[r2SCAN, of the electrons alone, at long wavelengths] SrPb3O6 (space group #146): refraction index = 2.618, optical birefringence = 0.161
[r2SCAN, of the electrons alone, at long wavelengths] CaPa2N4 (space group #62): refraction index = 2.888, optical birefringence = 0.172